Relaxed structures from a DFT study of interstitial O near the interface of amorphous HfO2 on amorphous InGa3Zn2O8

They can include metastable forms and reference structures, such as a clean host or a free molecule. Learned potentials proposed many of the starting structures, and made any amorphous part.

A periodic cell (Ga60Hf80In20O321Zn40, charge -2), relaxed in HSE06:
521
Lattice="11 11 0 -11 11 0 0 0 25.96" pbc="T T T"
O -4.729 8.37 0.009
O 6.27 8.38 0.014
Ga 0.822 4.853 0.184
Ga 0.838 15.843 0.166
O 0.631 1.361 0.397
O 0.579 12.311 0.361
O 4.398 5.839 0.639
Ga -9.212 9.317 0.575
Ga 1.782 9.353 0.552
O 4.282 10.992 0.643
O -6.634 10.98 0.671
O 4.487 16.749 0.723
O 0.504 8.05 0.83
O 0.557 18.968 0.757
O -7.557 8.449 0.922
O 3.432 8.49 0.884
O -0.765 16.816 0.945
O -0.758 5.845 0.96
Zn -6.209 12.906 1.019
Zn 4.731 12.895 0.971
In -1.27 2.439 1.113
In -1.301 13.396 1.076
O -3.336 9.953 1.324
O 7.659 9.981 1.299
O 1.793 5.476 1.676
O -3.843 5.841 1.707
Zn 7.251 11.866 1.684
O 1.814 16.464 1.662
Zn 7.033 7.911 1.783
Zn -3.961 7.955 1.813
In 9.713 9.833 1.817
Zn -3.754 11.79 1.764
O -3.882 16.75 1.788
In -1.255 9.79 1.854
O -10.087 10.334 1.894
O 1.008 10.345 1.952
Ga -6.508 9.749 2.109
Ga 4.48 9.758 2.068
Ga -9.608 12.272 2.143
Ga 1.365 12.253 2.12
O 6.207 13.601 2.106
Zn 5.685 15.565 2.1
O -7.859 13.028 2.166
O 3.115 12.988 2.16
O -4.714 13.464 2.229
Ga 0.505 17.729 2.241
Ga 0.506 6.755 2.278
O -2 7.789 2.348
O -2.02 18.77 2.292
O 0.572 3.011 2.421
In 3.484 6.721 2.384
O 0.56 13.969 2.378
Ga -2.124 5.614 2.529
O -1.668 11.834 2.517
O 9.293 11.883 2.475
Ga -2.105 16.581 2.519
In 3.458 17.739 2.513
O -2.102 3.727 2.567
O -2.087 14.687 2.56
Zn 2.599 3.828 2.715
Zn 2.583 14.805 2.679
Zn -5.049 15.374 2.672
O -5.793 8.056 2.899
O 5.197 8.055 2.854
O 5.748 11.039 2.981
O 1.749 7.815 3.125
O -5.287 10.975 3.128
O 1.683 18.841 3.103
O -7.798 10.21 3.317
O 4.209 4.896 3.387
O 4.186 15.839 3.352
O 3.329 10.141 3.457
O -0.402 16.745 3.53
O -0.426 5.789 3.566
Zn 7.544 13.845 3.6
Ga -9.575 9.64 3.68
Ga 1.52 9.605 3.741
Zn -7.002 11.972 3.696
Zn 4.026 11.986 3.672
Zn -3.213 13.656 3.747
Ga 0.151 4.061 3.915
Ga 0.128 15.008 3.867
O -0.775 20.645 3.93
O -0.683 9.585 3.992
O -9.849 11.724 4.053
O 1.174 11.707 4.1
O -2.863 6.072 4.261
O -2.79 17.058 4.283
In -1.951 7.933 4.526
Ga 6.739 10.638 4.451
In -0.898 11.698 4.546
In 10.084 11.791 4.503
In -1.971 18.967 4.463
O 1.886 4.295 4.577
Ga -4.344 10.658 4.649
O 1.859 15.136 4.575
Ga 5.408 7.857 4.712
O -3.857 8.914 4.701
O 7.069 8.867 4.65
Ga -5.516 7.939 4.77
O -4.492 14.7 4.785
O 3.483 6.889 4.915
O 8.024 11.951 4.936
O 3.364 17.767 4.862
O -2.984 11.973 4.992
O -0.812 13.909 5.018
O 6.527 14.601 4.983
O -0.693 2.921 5.078
Ga 3.44 5.053 5.197
Ga 3.412 15.96 5.166
O -7.338 12.923 5.274
O 3.714 12.897 5.271
Ga -3.804 5.183 5.522
Ga -3.773 16.198 5.523
O 1.522 20.27 5.513
O 1.634 9.237 5.603
O 5.904 6.428 5.719
O -5.087 6.473 5.774
O -6.614 8.92 5.922
O 5.913 11.194 5.989
In -9.06 12.051 6.046
In 1.94 12.203 6.021
Ga 2.75 19.041 6.019
Zn 5.119 13.838 6.131
Zn -5.91 13.887 6.063
Ga 2.794 7.991 6.191
O -5.1 11.298 6.203
O 4.602 8.666 6.365
O -1.258 18.892 6.405
O -0.194 0.268 6.521
O -1.253 7.818 6.491
O -0.191 11.234 6.572
Zn 0.058 9.225 6.736
Zn 0.027 20.286 6.713
Ga 7.513 12.026 6.779
Ga -0.529 14.365 6.779
O 4.111 15.437 6.807
Ga -0.409 3.273 6.856
O 4.08 4.481 6.869
Ga -3.487 12.126 6.868
O -2.856 4.957 7.094
Ga 4.786 10.348 7.124
O -0.46 16.119 7.213
O -3.053 16.185 7.225
O -0.271 5.029 7.3
Ga -6.153 10.227 7.31
O 1.053 13.572 7.314
O 1.148 2.435 7.431
Zn 5.719 7.208 7.436
O -7.969 10.827 7.377
O 3.082 10.987 7.389
O -4.57 13.528 7.44
Zn -5.163 7.177 7.516
O 6.394 13.289 7.532
O -1.808 2.239 7.596
Ga -1.695 6.389 7.61
O -1.875 13.278 7.553
Ga -1.882 17.626 7.576
O 2.084 18.41 7.637
O 2.158 7.344 7.776
O -4.859 9.023 7.78
O 8.38 10.703 7.794
O -2.695 10.755 7.908
O 7.459 7.641 8.193
Ga -1.045 11.612 8.201
Ga 10.008 11.577 8.228
Zn 0.903 16.919 8.193
Zn 1.068 5.78 8.368
O -3.279 7.139 8.455
In -3.197 3.545 8.632
O 0.56 9.717 8.65
O 5.843 10.393 8.61
Ga -3.287 9.065 8.725
In -3.202 14.661 8.699
Ga 4.319 15.597 8.73
O 0.484 20.903 8.697
Ga 4.247 4.661 8.821
O -6.394 6.49 8.905
O 4.64 6.623 8.93
Ga 7.49 9.379 8.855
Ga 2.294 10.332 8.924
Ga -8.656 10.302 8.983
Zn -5.509 12.792 9.031
Zn 1.779 13.658 9.026
Zn 1.949 2.463 9.148
O 3.81 13.85 9.127
O -0.766 17.941 9.122
O -0.57 6.759 9.217
O -5.958 10.989 9.181
Zn 5.562 12.492 9.154
O -7.107 13.856 9.335
Ga 2.863 18.263 9.379
Ga 2.953 7.356 9.527
O -7.501 8.981 9.587
O 3.553 9.164 9.59
O 6.133 15.514 9.602
O 2.282 16.447 9.564
O 2.509 5.369 9.669
O -4.944 15.563 9.665
O -3.771 12.98 9.925
Ga -0.079 8.616 10.022
O -1.859 9.105 9.983
O 2.025 11.773 9.985
O -0.971 11.986 9.996
O 7.286 12.976 10.023
Ga -0.232 19.766 10.021
O 8.974 9.302 10.129
O 10.002 11.936 10.062
In -4.511 6.524 10.225
O -8.685 11.695 10.178
O -1.878 15.17 10.217
In 6.33 6.568 10.315
O -2.094 4.151 10.434
O -4.381 8.782 10.397
O 6.444 8.786 10.479
Ga -5.995 9.695 10.485
Ga -1.368 16.888 10.572
O 1.316 18.837 10.573
O 0.966 3.074 10.68
Ga -1.334 5.842 10.665
O 1.496 7.79 10.689
Ga 4.925 9.898 10.698
O 4.9 11.726 10.774
O 1.172 14.138 10.776
Ga -2.606 11.947 10.916
Ga 8.392 11.894 11.013
O -2.797 17.826 11.134
Zn 0.569 11.429 11.178
Zn -10.332 11.575 11.171
In 3.388 13.047 11.165
O -2.718 6.79 11.292
Ga 1.834 4.568 11.425
Ga 1.849 15.816 11.395
In -7.169 12.843 11.501
Zn 7.153 14.439 11.461
Ga -2.846 8.736 11.614
Zn -4.2 14.134 11.578
O 3.594 15.108 11.603
O 0.07 5.312 11.709
Ga 7.969 8.768 11.667
O -0.017 16.351 11.694
O 3.54 3.909 11.825
O -5.825 6.762 11.836
O 0.151 9.59 11.836
O 0.148 20.679 11.839
O 4.996 6.675 11.903
In -0.772 14.188 11.943
In -0.8 3.161 12.012
O -2.737 10.576 12.096
O 7.759 10.644 12.196
O -5.26 12.462 12.208
O -6.289 9.647 12.262
O -2.612 13.187 12.329
O 4.573 9.453 12.425
O 8.265 13.097 12.486
Ga 4.736 16.157 12.502
Ga 1.132 19.086 12.452
Ga 4.657 5.071 12.645
Ga 1.156 8.073 12.574
O -0.122 1.306 12.8
O 0.044 12.367 12.82
O 2.142 17.4 12.8
O -8.281 11.9 12.944
O 2.876 12.049 12.907
O 6.199 15.138 12.92
O 2.146 6.341 12.971
O -4.751 15.247 13.013
Zn -5.229 8.195 13.118
Zn 5.649 8.062 13.227
O 1.265 3.681 13.309
O 7.561 8.184 13.329
O -3.334 8.317 13.338
Zn -1.021 10.648 13.278
O 1.412 14.87 13.294
O -0.382 7.379 13.422
Zn 10.317 10.447 13.417
O -0.411 18.469 13.372
Zn -7.508 10.196 13.596
Zn 3.433 10.268 13.628
O -1.317 4.223 13.785
Hf 0.253 16.58 13.835
Hf 0.281 5.508 13.875
O -1.157 15.137 13.868
Hf 7.353 11.823 14.049
Hf -4.074 12.184 13.967
Hf 1.631 13.099 14.017
O 2.114 19.683 13.996
Hf 1.422 1.883 14.116
O 2.14 8.653 14.115
O 4.323 16.331 14.346
O 4.336 5.253 14.488
Zn -2.075 7.447 14.514
Zn -2.1 18.528 14.528
O 8.875 10.706 14.704
O -2.354 11.353 14.686
O 5.671 13.043 14.66
Hf 3.172 17.994 14.674
Hf 3.162 6.88 14.773
O -5.743 13.137 14.82
O -6.099 8.063 14.858
O 4.873 7.989 15.007
O 0.14 10.449 15.023
Hf 5.727 15.037 14.993
O -10.506 10.912 15.071
O -3.329 13.831 15.069
Hf -5.096 15.05 15.111
O -5.008 10.749 15.237
O 6.033 10.651 15.266
O 8.342 13.137 15.326
O 1.636 16.767 15.338
O 1.637 5.621 15.434
O -7.75 10.519 15.501
O 3.116 10.749 15.485
O 3.053 13.589 15.481
O -3.683 5.055 15.558
O -0.939 5.934 15.613
O -8.259 13.279 15.617
O -0.975 17.062 15.56
O 0.109 2.366 15.663
O 0.505 12.998 15.713
O -3.715 16.411 15.722
Hf -1.844 4.057 15.79
Hf -2.013 15.28 15.761
O -3.073 8.002 16.104
O 7.95 8.089 16.121
Hf 1.494 9.442 16.095
Hf -9.468 9.521 16.148
Hf -1.052 11.753 16.069
Hf 9.831 11.884 16.097
Hf 4.542 12.043 16.087
Hf -6.578 11.971 16.214
Hf 6.109 8.911 16.444
Hf -4.88 8.96 16.372
O 2.618 7.677 16.636
O 2.688 18.751 16.569
O -0.031 19.157 16.713
O -0.077 8.101 16.761
O -0.104 15.111 16.928
O 5.381 14.962 16.991
Hf 0.629 17.241 17.038
O -0.099 4.153 17.13
Hf 0.632 6.226 17.105
Hf 1.775 13.995 17.111
O -5.559 15.047 17.099
Hf 1.689 3.018 17.191
O -5.553 7.243 17.474
O -0.984 10.379 17.515
O 10.053 10.424 17.502
O 5.438 7.244 17.599
O 5.872 12.233 17.608
O -5.144 12.251 17.647
O -2.608 4.3 17.687
O -2.608 15.304 17.713
Hf -1.914 19.553 17.743
Hf -4.207 5.626 17.751
Hf -1.945 8.498 17.754
O -1.545 12.856 17.762
O -1.58 1.861 17.891
O -3.596 9.721 17.908
O -6.138 9.771 17.863
O 4.854 9.754 17.914
O 2.066 10.126 17.853
O -8.9 10.185 17.875
O 3.418 12.895 17.87
Hf -4.228 16.671 17.859
O 7.416 9.731 17.952
O -7.588 12.97 17.979
O 2.103 15.844 17.97
O 2.134 4.837 18.055
Hf -7.342 8.108 18.399
Hf 3.614 8.113 18.449
O 0.952 12.815 18.546
O 0.924 1.763 18.551
O -2.831 6.852 18.655
O -2.784 17.894 18.662
Hf -5.777 13.889 18.823
Hf 5.215 13.869 18.777
Hf -0.994 14.678 18.825
Hf -1.042 3.669 18.922
O -0.306 5.782 18.936
O -0.289 16.772 18.855
O 1.597 7.529 19.015
O 1.626 18.541 18.957
Hf -4.644 10.988 19.228
Hf 6.342 10.974 19.232
Hf -0.988 11.484 19.214
Hf 10.028 11.456 19.249
Hf 2.591 11.506 19.287
Hf -8.383 11.533 19.358
O 6.006 15.79 19.376
O -4.957 15.781 19.507
O -0.891 19.459 19.544
O -0.942 8.43 19.565
O 3.799 17.47 19.628
O 3.785 6.493 19.706
O -4.138 13.114 19.808
O 6.839 13.117 19.797
Hf 1.719 5.638 19.936
Hf 1.738 16.645 19.881
O -6.429 11.943 20.02
O 4.547 11.958 19.975
O -7.787 9.438 20.075
O 3.185 9.457 20.082
O -2.674 10.834 20.113
O 0.689 10.802 20.141
O 8.316 10.836 20.134
O -10.271 10.805 20.189
O -2.176 15.552 20.233
O 0.654 3.909 20.328
O -2.242 4.547 20.259
O 0.678 14.938 20.3
Hf -1.599 6.516 20.441
O -1.201 13.137 20.406
O 4.129 14.468 20.41
Hf -1.574 17.521 20.423
O -1.208 2.103 20.476
Hf 0.884 8.788 20.518
O -6.852 14.461 20.474
Hf 0.931 19.785 20.497
O -4.899 9.779 20.942
O 6.091 9.771 20.944
O -8.699 12.647 21.148
O 2.283 12.634 21.112
Hf 4.689 16.348 21.148
Hf 4.685 5.347 21.218
O 0.378 17.807 21.235
O 0.345 6.806 21.282
O -3.005 7.703 21.31
Hf -3.442 14.313 21.269
Hf 7.54 14.266 21.295
O -2.984 18.693 21.31
Hf 0.49 2.316 21.548
Hf 0.487 13.343 21.509
O 2.617 16.622 21.71
O 2.592 5.588 21.753
Hf -2.934 9.643 21.801
Hf 8.065 9.633 21.799
Hf -6.675 9.072 21.867
Hf 4.309 9.064 21.857
O -0.77 9.478 21.942
O -0.777 20.488 21.924
O -4.427 4.922 21.958
O -5.754 7.203 21.993
O 5.253 7.207 22.038
Hf -6.834 13.035 22.027
Hf 4.139 13.023 21.97
O -4.41 15.926 22.018
O 2.226 8.45 22.134
O 2.241 19.453 22.143
O -1.927 5.719 22.461
O -6.834 10.978 22.539
O 4.165 10.986 22.503
O -4.82 13.169 22.505
O 6.161 13.163 22.502
O -1.894 16.73 22.454
O -2.366 2.835 22.943
Hf -3.813 6.69 22.936
O -2.361 13.859 22.927
O -6.805 14.993 22.934
O 4.179 14.986 22.878
Hf -3.782 17.675 22.96
O 0.404 3.481 23.145
Hf 1.58 6.779 23.073
O 0.408 14.489 23.124
Hf 1.591 17.773 23.06
O 0.375 11.945 23.214
O 0.393 0.934 23.251
O -3.815 8.711 23.489
O 7.207 8.693 23.508
O -2.36 10.759 23.493
O 8.636 10.755 23.492
Hf -0.378 10.162 23.747
Hf -0.386 21.149 23.733
Hf -1.41 4.406 23.887
Hf -1.415 15.412 23.9
O 0.259 19.195 23.939
O 0.284 8.216 23.982
O -6.737 8.932 24.015
O 4.241 8.965 23.986
O -7.872 12.713 24.047
O 3.107 12.722 23.999
O 3.078 6.393 24.348
O -5.248 5.973 24.447
Hf -3.933 13.198 24.403
Hf 7.058 13.212 24.402
O 3.067 17.375 24.388
O 0.265 5.8 24.517
O 5.78 5.966 24.472
Hf 3.884 10.884 24.545
O 0.278 16.791 24.506
Hf -7.097 10.863 24.583
Hf 1.21 13.184 24.648
Hf 1.236 2.194 24.672
O -2.544 6.563 24.722
O -4.943 11.312 24.654
O 6.045 11.316 24.667
O -2.545 17.468 24.748
Hf 4.108 4.512 24.828
Hf 4.097 15.495 24.759
O -9.071 10.276 24.995
O 1.894 10.302 24.96
O -3.033 3.945 25.052
Hf 7.461 9.962 25.148
O -3.006 14.894 25.099
Hf -3.534 9.961 25.155
Hf 4.607 7.474 25.319
Hf -0.847 7.366 25.411
Hf -6.402 7.461 25.371
O -5.608 14.013 25.42
O 5.366 14.009 25.382
O 2.29 14.822 25.441
Hf -0.852 18.349 25.394
O -0.379 3.506 25.539
O 2.281 3.846 25.456
O -1.433 9.415 25.521
O -0.365 14.49 25.527
O -1.431 20.396 25.509
Zn -3.848 5.509 25.803
O -2.82 12.257 25.884
O 8.189 12.306 25.868
Zn -3.899 16.41 25.874
